Computed values

Calculations on As1 Ca2 Cl1 [P3m1] with PBEsol yield a formation energy of -1.6 eV per atom. With optB88-vdW, we obtain for Al3 N8 Nb3 [R-3m] (remark: doubtful: it includes the strain energy of another functional's geometry) a formation energy of -1.4 eV per atom. Calculations on Hf1 Se6 Zr2 [I4/mmm] with PBE (remark: doubtful: it includes the strain energy of another functional's geometry) yield a formation energy of -1.0 eV per atom. With PBE+D3(BJ), we obtain for Ga8 Se7 Te1 [P3m1] a formation energy of -0.5 eV per atom.